Simulation summary

Rb2AcLaSe4 (P2/m, monoclinic) by HSE06 => incompressibility 32 GPa